Computed values

Q: What does HSE06 give for Zr4Sn3HfN2 [Fmmm]?
A: The density of states within about 0.2 eV of the Fermi level is 0.565 states/eV per atom.

Task: estimate the optB88-vdW result for Zn3Cu2 [P-3m1] (lattice fixed to that of Cu2Al3).
Answer: density of states within about 0.2 eV of the Fermi level 0.346 states/eV per atom

Task: estimate the PBEsol result for B3N2Sb [P3m1].
Answer: density of states within about 0.2 eV of the Fermi level 0.166 states/eV per atom

Q: What does r2SCAN+rVV10 give for beta-WB [Cmcm]?
A: The density of states within about 0.2 eV of the Fermi level is 0.369 states/eV per atom and the mean Fermi velocity is 7.041 10⁵ m/s.

Q: What does HSE06 give for Ta2Pb [I4/mmm]?
A: The density of states within about 0.2 eV of the Fermi level is 0.295 states/eV per atom, the mean Fermi velocity is 6.202 10⁵ m/s, the shear modulus (Hill average) is 85.49 GPa, the Young's modulus (Hill average) is 218.7 GPa, the elastic constant C11 is 257.3 GPa and the elastic constant C12 is 138.8 GPa.

Q: What does vdW-DF2 give for CuIr [Pm-3m]?
A: The density of states within about 0.2 eV of the Fermi level is 2.078 states/eV per atom, the mean Fermi velocity is 2.742 10⁵ m/s, the elastic constant C11 is 172.5 GPa, the elastic constant C12 is 172.9 GPa and the elastic constant C44 is 91.43 GPa.

Q: What does r2SCAN give for CuNbTaHf [F-43m] (lattice fixed to that of HfTaNbIr)?
A: The density of states within about 0.2 eV of the Fermi level is 0.796 states/eV per atom, the mean Fermi velocity is 3.578 10⁵ m/s, the Drude plasma energy (mean over directions) is 4.693 eV and the resistivity times mean free path, ρλ (mean over directions) is 9.736 10⁻¹⁶ Ω m².

Task: estimate the r2SCAN result for InAu3Sc4 [R-3m].
Answer: density of states within about 0.2 eV of the Fermi level 0.666 states/eV per atom

Task: estimate the HSE06 result for C54 TiGe2 [Fddd] (+1% biaxial strain in the (100) plane).
Answer: density of states within about 0.2 eV of the Fermi level 0.284 states/eV per atom, energy relative to the unstrained cell 3.157 meV/atom and mean in-plane stress, positive in tension 3.002 GPa

Task: estimate the HISS+SOC result for In3Te4 [R-3m] ([1-100] axis strained uniaxially by -0.75%).
Answer: density of states within about 0.2 eV of the Fermi level 0.173 states/eV per atom

Q: What does PBEsol give for tantalum disilicide [P4/nmm]?
A: The density of states within about 0.2 eV of the Fermi level is 0.327 states/eV per atom, the Drude plasma energy (mean over directions) is 4.240 eV, the Drude plasma energy (in the basal plane) is 4.650 eV, the Drude plasma energy (along c) is 3.268 eV, the resistivity times mean free path, ρλ (mean over directions) is 15.96 10⁻¹⁶ Ω m² and the resistivity times mean free path, ρλ (in the basal plane) is 13.46 10⁻¹⁶ Ω m².
When TaSi2 (P6222) is measured, the plasma energy is 3.45 eV (optical) and the plasma energy is 2.7 eV (optical).

Task: estimate the r2SCAN result for Ta3HfCN3 [Pm-3m].
Answer: density of states within about 0.2 eV of the Fermi level 0.387 states/eV per atom

Q: What does PBEsol give for Ag3LiY2Ba2 [I4mm]?
A: The density of states within about 0.2 eV of the Fermi level is 0.886 states/eV per atom.

Q: What does HSE03 give for Au2Mg2Sr2Si3Ge [C2]?
A: The density of states within about 0.2 eV of the Fermi level is 0.215 states/eV per atom.

Q: What does r2SCAN+rVV10 give for SrMgAg2Zn2 [P-3m1]?
A: The density of states within about 0.2 eV of the Fermi level is 0.393 states/eV per atom.

Q: What does HSE03 give for NbIrAgPt [Pmmm] (on the lattice of NbIrRhPt)?
A: The density of states within about 0.2 eV of the Fermi level is 0.796 states/eV per atom and the mean Fermi velocity is 3.655 10⁵ m/s.

Task: estimate the r2SCAN result for YAuZn2Ga [I-4m2].
Answer: density of states within about 0.2 eV of the Fermi level 0.453 states/eV per atom

Q: What does SOGGA11 give for AlTi2C [R-3m]?
A: The density of states within about 0.2 eV of the Fermi level is 0.379 states/eV per atom and the mean Fermi velocity is 4.003 10⁵ m/s.

Task: estimate the PBEsol result for AuBa2Sb [P4/mmm] (lattice fixed to that of Sr2AuSb).
Answer: density of states within about 0.2 eV of the Fermi level 0.342 states/eV per atom, mean Fermi velocity 5.075 10⁵ m/s, Drude plasma energy (mean over directions) 3.019 eV, Drude plasma energy (in the basal plane) 2.335 eV, Drude plasma energy (along c) 4.056 eV and resistivity times mean free path, ρλ (mean over directions) 30.75 10⁻¹⁶ Ω m²

Q: What does r2SCAN give for RhTa2Zr2 [I4/mmm]?
A: The density of states within about 0.2 eV of the Fermi level is 0.952 states/eV per atom, the Drude plasma energy (mean over directions) is 4.528 eV, the Drude plasma energy (in the basal plane) is 5.143 eV, the Drude plasma energy (along c) is 2.934 eV, the resistivity times mean free path, ρλ (mean over directions) is 10.02 10⁻¹⁶ Ω m² and the resistivity times mean free path, ρλ (in the basal plane) is 7.995 10⁻¹⁶ Ω m².

Q: What does LDA give for AlPt [Pmmn]?
A: The density of states within about 0.2 eV of the Fermi level is 0.411 states/eV per atom and the mean Fermi velocity is 6.268 10⁵ m/s.

Q: What does r2SCAN give for Au5Pd [Cmmm]?
A: The density of states within about 0.2 eV of the Fermi level is 0.294 states/eV per atom.

Q: What does vdW-DF-C09 give for Al3Ir2Rh [P4/mmm]?
A: The density of states within about 0.2 eV of the Fermi level is 0.242 states/eV per atom.

Q: What does HSE06 give for AlGaCu2Ca [I-4m2]?
A: The density of states within about 0.2 eV of the Fermi level is 0.389 states/eV per atom.